{"formula": "Rb5Ag3", "sg": "P3m1", "xc": "r2SCAN+D4", "electronic density of states near the Fermi level (within about 0.2 eV) [states/eV per atom]": 0.490}
{"formula": "beta-tin Si", "sg": "I41/amd", "case": "+4.5% uniaxial strain along [110]", "xc": "PBE+D3", "electronic density of states near the Fermi level (within about 0.2 eV) [states/eV per atom]": 0.366, "mean Fermi velocity ⟨vF⟩ [10⁵ m/s]": 12.88, "strain energy Es [meV atom⁻¹]": 13.83, "axial stress under uniaxial loading (tensile positive) [GPa]": 6.058}
{"formula": "Ti3PtSi4", "sg": "Pm", "case": "+1.5% uniaxial strain along [010], other dimensions held", "xc": "DFT (PBE)", "electronic density of states near the Fermi level (within about 0.2 eV) [states/eV per atom]": 0.650, "strain energy Es [meV atom⁻¹]": 2.316, "axial stress under uniaxial loading (tensile positive) [GPa]": 3.481}
{"formula": "SrZn2Ge2", "sg": "I4/mmm", "case": "(001) plane strained biaxially by +2%", "xc": "revPBE", "electronic density of states near the Fermi level (within about 0.2 eV) [states/eV per atom]": 0.222}
{"formula": "CuSnO2", "sg": "P4/nmm", "xc": "DFT (r2SCAN)", "electronic density of states near the Fermi level (within about 0.2 eV) [states/eV per atom]": 0.349}
{"formula": "WSnTe4", "sg": "P3m1", "case": "at 3 gigapascals", "xc": "DFT-LDA", "remark": "doubtful: the result may have an error that comes from the set-up or the analysis", "electronic density of states near the Fermi level (within about 0.2 eV) [states/eV per atom]": 0.559}
{"formula": "Ti3AlN4", "sg": "P3m1", "xc": "DFT (r2SCAN)", "electronic density of states near the Fermi level (within about 0.2 eV) [states/eV per atom]": 0.563}
{"formula": "HfNb2O6", "sg": "C222", "xc": "DFT (PBE)", "electronic density of states near the Fermi level (within about 0.2 eV) [states/eV per atom]": 0.611}
{"formula": "Pb2HfNbO6", "sg": "I4mm", "case": "using the Pb2HfTiO6 cell parameters", "xc": "DFT (PBEsol)", "electronic density of states near the Fermi level (within about 0.2 eV) [states/eV per atom]": 0.387}
{"formula": "ZrHf2NbN4", "sg": "Cmmm", "xc": "LDA (VWN)", "electronic density of states near the Fermi level (within about 0.2 eV) [states/eV per atom]": 0.369}
{"formula": "Ti3PtPd2Ge3", "sg": "Amm2", "xc": "DFT (PBE)", "electronic density of states near the Fermi level (within about 0.2 eV) [states/eV per atom]": 0.529}
{"formula": "In2PBi", "sg": "R3m", "case": "-0.8% uniaxial strain parallel to [11-20]", "xc": "vdW-DF", "electronic density of states near the Fermi level (within about 0.2 eV) [states/eV per atom]": 0.202, "mean Fermi velocity ⟨vF⟩ [10⁵ m/s]": 3.408, "strain energy Es [meV atom⁻¹]": 0.207, "axial stress under uniaxial loading (tensile positive) [GPa]": -0.257}
{"formula": "CoMoS2Se2", "case": "2D sheet, uniaxial strain of +3% in the sheet plane, transverse to the shortest primitive vector, no Poisson relaxation", "xc": "DFT (PBE)", "electronic density of states near the Fermi level (within about 0.2 eV) [states/eV per atom]": 0.525, "spin polarization near EF [%]": 63.83, "maximum atom-resolved spin moment [μB]": 0.791, "strain energy Es [meV atom⁻¹]": 5.943, "uniaxial stress as force per unit width (positive for tension) [N/m]": 2.102}
{"formula": "Cu3CSe", "sg": "Pmmm", "case": "+1.5% uniaxial strain along [100]", "xc": "PBE+D3(BJ)", "electronic density of states near the Fermi level (within about 0.2 eV) [states/eV per atom]": 0.782}
{"formula": "TiCoAg2Al2", "sg": "Amm2", "case": "on the lattice of TiCoPt2Al2", "xc": "DFT (PBE)", "electronic density of states near the Fermi level (within about 0.2 eV) [states/eV per atom]": 0.614}
{"formula": "TiHfCN", "sg": "R3m", "case": "+1% uniaxial strain parallel to [11-20]", "xc": "RPBE", "electronic density of states near the Fermi level (within about 0.2 eV) [states/eV per atom]": 0.311, "mean Fermi velocity ⟨vF⟩ [10⁵ m/s]": 6.374}
{"formula": "SnGe", "sg": "P63mc", "xc": "DFT (PBEsol)", "remark": "doubtful", "electronic density of states near the Fermi level (within about 0.2 eV) [states/eV per atom]": 0.040}
{"formula": "Ga4AsN3", "sg": "Cm", "xc": "DFT (r2SCAN)", "electronic density of states near the Fermi level (within about 0.2 eV) [states/eV per atom]": 0.059}
{"formula": "CrMoC2", "sg": "R-3m", "xc": "rSCAN", "electronic density of states near the Fermi level (within about 0.2 eV) [states/eV per atom]": 0.430, "mean Fermi velocity ⟨vF⟩ [10⁵ m/s]": 3.788, "spin polarization near EF [%]": 22.92, "maximum atom-resolved spin moment [μB]": 2.362}
{"formula": "ordered Sn0.4Ge0.2Si0.4", "sg": "Imm2", "case": "+1.2% uniaxial strain parallel to [100]", "xc": "DFT-LDA", "electronic density of states near the Fermi level (within about 0.2 eV) [states/eV per atom]": 0.043, "strain energy Es [meV atom⁻¹]": 1.225, "axial stress under uniaxial loading (tensile positive) [GPa]": 1.295}
{"formula": "PdGe", "sg": "P213", "case": "using the CoGe cell parameters", "xc": "DFT (PBEsol)", "remark": "doubtful", "electronic density of states near the Fermi level (within about 0.2 eV) [states/eV per atom]": 0.225}
{"formula": "HfPdSe4", "sg": "P2/m", "xc": "rev-vdW-DF2", "electronic density of states near the Fermi level (within about 0.2 eV) [states/eV per atom]": 0.273}
{"formula": "NaCl-type LaAs", "xc": "DFT (r2SCAN)", "remark": "doubtful", "electronic density of states near the Fermi level (within about 0.2 eV) [states/eV per atom]": 0.048}
{"formula": "NbSeTe", "sg": "P63mc", "xc": "PBE+SOC", "electronic density of states near the Fermi level (within about 0.2 eV) [states/eV per atom]": 0.992}
{"formula": "TiTaW2", "sg": "P4/mmm", "xc": "DFT (PBE)", "electronic density of states near the Fermi level (within about 0.2 eV) [states/eV per atom]": 1.196, "mean Fermi velocity ⟨vF⟩ [10⁵ m/s]": 4.898}
{"formula": "ZrWTe8", "sg": "P422", "xc": "DFT-LDA", "electronic density of states near the Fermi level (within about 0.2 eV) [states/eV per atom]": 0.272}
{"formula": "Sn5C3", "sg": "P-43m", "xc": "DFT (PBEsol)", "electronic density of states near the Fermi level (within about 0.2 eV) [states/eV per atom]": 0.237, "Hill shear modulus [GPa]": 37.01, "Young's modulus (Voigt–Reuss–Hill average) [GPa]": 97.78, "elastic stiffness coefficient c11 [GPa]": 130.3, "elastic stiffness coefficient c12 [GPa]": 71.35, "elastic stiffness coefficient c44 [GPa]": 43.11}
{"formula": "PbGe7", "sg": "Pmm2", "case": "+4.5% [100]/[010] shear strain", "xc": "LAK", "electronic density of states near the Fermi level (within about 0.2 eV) [states/eV per atom]": 0.021}
{"formula": "VRu2NiSi4", "sg": "Pm", "xc": "WC", "remark": "doubtful: the average over energy may be far from the value at the Fermi level itself, and can even change the other way", "electronic density of states near the Fermi level (within about 0.2 eV) [states/eV per atom]": 0.645}
{"formula": "TaReS3Te", "sg": "P3m1", "xc": "LDA (VWN)", "electronic density of states near the Fermi level (within about 0.2 eV) [states/eV per atom]": 0.960}
{"formula": "Rb2CdHfSe4", "sg": "P-6m2", "xc": "DFT (PBE)", "electronic density of states near the Fermi level (within about 0.2 eV) [states/eV per atom]": 0.551}
{"formula": "rhombohedral BiFeO3", "sg": "R3c", "case": "+1% uniaxial strain parallel to [0001]", "xc": "DFT (PBEsol)", "remark": "not the ground state", "electronic density of states near the Fermi level (within about 0.2 eV) [states/eV per atom]": 0.617, "spin polarization near EF [%]": -64.06, "maximum atom-resolved spin moment [μB]": 2.822, "experiment": "unstrained BiFeO3 (R3c): ordered moment = 3.75 μB (for Fe)"}